Calculated properties

[harmonic transition-state theory on rev-vdW-DF2] the reaction SiH2F* → SiH2* + F* on Co/Si-terminated CoSi(100) (remark: this method missed its lab check on barriers): 200 °C forward rate constant, log10(k/s⁻¹) = 7.5, 300 °C forward rate constant, log10(k/s⁻¹) = 8.4, 400 °C forward rate constant, log10(k/s⁻¹) = 9.0, lg(k_rev/s⁻¹) at 300 °C, site-normalised, unit coverages = 11.0
[HISS] oxygen vacancy with incorporated nitrogen near the interface between amorphous Al2O3 and the amorphous In3GaZn2O8 beneath it, 6.7 Å into the amorphous In3GaZn2O8 from interface 2 (remark: one site in one model; one charge is only metastable; the glass itself may hold the carrier; includes a wider rearrangement of the stack; the same calculation in HSE06 missed its lab check): E_t − E_v (+1/0), a-In3GaZn2O8 = 3.24 eV